First-principles data

We ran r2SCAN meta-GGA on CaAsP in Pm, monoclinic and found that its elastic constant C11 is 93.4 GPa, its elastic constant C12 is 38.3 GPa, its elastic constant C13 is 28.7 GPa, its elastic constant C22 is 137 GPa, its elastic constant C23 is 33.6 GPa and its elastic constant C33 is 83.1 GPa.

We ran r2SCAN meta-GGA on TmNiGe in Pnma, orthorhombic and found that its principal EFG component V_zz at the Ni site is 3.09 ×10²¹ V/m², its asymmetry parameter of the electric field gradient at Ni is 0.74, its Ni quadrupolar coupling magnitude is 12.1 MHz, its max. NQR freq. (Ni) is 6.59 MHz, its principal EFG component V_zz at the Ge site is 6.70 ×10²¹ V/m² and its asymmetry parameter of the electric field gradient at Ge is 0.28.